Calculations on a (11$\bar{2}$0) slab of Be$_{2}$Cd$_{2}$HgTe$_{5}$ (beryllium cadmium mercury telluride) (R3m) (d$_{slab}$ = 8.6 Å) with DFT (LDA) yield an electron affinity (EA) of 3.95 eV.
Calculations on a (0001)-oriented alpha-quartz SiO$_{2}$ surface (d$_{slab}$ = 5.4 Å) with PBE+D3(BJ) yield an electron affinity (EA) of 4.69 eV. As measured, SiO2 (amorphous) has an electron affinity of 0.9 eV (298 K).
Calculations on a (11$\bar{2}$0)-oriented h-WO$_{3}$ surface (P6/mmm) (d$_{slab}$ = 8.6 Å) with DFT-PBEsol yield an electron affinity (EA) of 6.22 eV. Experimentally, WO3 (P21/c) has an electron affinity of 6.4 eV.
Calculations on the (11-20) surface of SiGe (P3m1) (3.9 Å film, hydrogen-capped) with HSE06@PBE yield an electron affinity (EA) of 2.57 eV.
Calculations on a (11$\bar{2}$0) slab of MgCdZnO$_{3}$ (magnesium cadmium zinc oxide) (P3m1) (d$_{slab}$ = 9.3 Å) with DFT-PBEsol yield an electron affinity (EA) of 4.45 eV.
With HSE06@PBE, we obtain for a (100) slab of GaAlP$_{2}$ (gallium aluminum phosphide) (P$\bar{4}$m2) (d$_{slab}$ = 13.6 Å) an electron affinity (EA) of 4.19 eV.
Calculations on the (001) surface of monoclinic LaTaO4 (P21/c) (7.6 Å film) with DFT-PBEsol yield an electron affinity (EA) of 1.67 eV.
Calculations on a (11$\bar{2}$0)-oriented Al$_{2}$AsSb surface (R3m) (d$_{slab}$ = 10.5 Å) with DFT-r2SCAN yield an electron affinity (EA) of 4.39 eV.
Calculations on a 2D form of Sn$_{3}$SSe$_{5}$ (P31m) (2 ML) with r2SCAN+D3(BJ) (remark: doubtful) yield an electron affinity (EA) of 5.32 eV.
With HSE06@PBE, we obtain for a sheet of Mo3SeS5 (remark: doubtful) an electron affinity (EA) of 3.94 eV.
Calculations on a (100) slab of RbKS$_{3}$ (rubidium potassium sulfide) (Cmc2$_{1}$) (d$_{slab}$ = 7.4 Å) with SCAN yield an electron affinity (EA) of 2.73 eV.
With LAK, we obtain for a (0001)-oriented 4H-Ge surface (P6$_{3}$/mmc) (film thickness: 20.0 Å, termination: H) an electron affinity (EA) of 3.93 eV.